DFT results

Compound  Symmetry  Case  Method  Remark  Result
SrTa2V2O11  Cm  Re substituting for Ta (site 2 of 2), 1 in 4  r2SCAN  doubtful  largest spin moment on one atom 0.887 μB
monoclinic NaLiZnO₂  C2/m, #12  -  HISS  doubtful  hole mass (harmonic mean over directions) 1.148 m_e